Formula & Space group & System & Functional & Remark & Result \\
\hline
tetragonal zircon BiVO4 & I41/amd & Er substituting for Bi, 1 in 6 & PBEsol+SOC & doubtful & total spin magnetic moment of the cell 2.82 μ_B; largest single-site spin moment (m$_{max}$) 2.690 μ_B; magnitude of the largest atomic orbital magnetic moment 2.968 μ_B \\
Na$_{2}$AgSbBr$_{6}$ & R3, no. 146 & neutral bromine monovacancy (site 1 of 2), supercell size: 40 atoms & DFT (LDA) & - & total spin magnetic moment of the cell 1 μ_B; largest single-site spin moment (m$_{max}$) 0.803 μ_B \\
CsScCdCl$_{6}$ & P312, no. 149 & neutral chlorine monovacancy, supercell size: 27 atoms & HISS & - & total spin magnetic moment of the cell 1 μ_B \\
CePtAl$_{4}$Ge$_{2}$ & R$\bar{3}$m, no. 166 & neutral aluminum monovacancy (4-fold site), supercell size: 32 atoms & DFT-PBEsol & - & total spin magnetic moment of the cell 1.061 μ_B; largest single-site spin moment (m$_{max}$) 0.277 μ_B \\
Sc7NiBr12 & R-3 & neutral Br vacancy (site 2 of 2), 40-atom cell & DFT-r2SCAN & doubtful & total spin magnetic moment of the cell 3 μ_B \\
V$_{2}$OF$_{4}$ & P$\bar{1}$, no. 2 & tin replacing vanadium, 1/8 substitution & DFT-r2SCAN & - & total spin magnetic moment of the cell 13 μ_B; largest single-site spin moment (m$_{max}$) 1.878 μ_B \\
La$_{2}$PbCl$_{2}$ & P$\bar{3}$m1, no. 164 & neutral lead monovacancy, supercell size: 30 atoms & r2SCAN+rVV10 & doubtful & total spin magnetic moment of the cell 0.221 μ_B; largest single-site spin moment (m$_{max}$) 0.017 μ_B \\
ordered Ga$_{1.5}$Al$_{1.5}$N$_{2}$P & P$\bar{4}$m2, no. 115 & carbon replacing phosphorus, 1/8 substitution & DFT-PBEsol & doubtful & total spin magnetic moment of the cell 0.282 μ_B; largest single-site spin moment (m$_{max}$) 0.048 μ_B \\
ordered Hf$_{0.25}$Zr$_{0.75}$SSe & P3, no. 143 & antimony replacing sulfur (next to 1 Hf and 2 Zr), 1/12 substitution & DFT (LDA) & doubtful & total spin magnetic moment of the cell 0.027 μ_B; largest single-site spin moment (m$_{max}$) 0.004 μ_B \\
ordered In$_{0.4}$Al$_{0.6}$P$_{0.2}$As$_{0.8}$ & R3m, no. 160 & neutral arsenic monovacancy (next to 4 In), supercell size: 40 atoms & DFT-HSE06 & doubtful & total spin magnetic moment of the cell 0.500 μ_B; largest single-site spin moment (m$_{max}$) 0.059 μ_B \\
wolframite-type InVO$_{4}$ & - & ruthenium replacing indium, 1/8 substitution & PBEsol+U & - & total spin magnetic moment of the cell 1.001 μ_B; largest single-site spin moment (m$_{max}$) 0.748 μ_B \\
AgZn$_{3}$GaS$_{5}$ & P1, no. 1 & indium replacing zinc (site 4 of 6), 1/12 substitution & DFT-r2SCAN & - & total spin magnetic moment of the cell 0.930 μ_B; largest single-site spin moment (m$_{max}$) 0.226 μ_B \\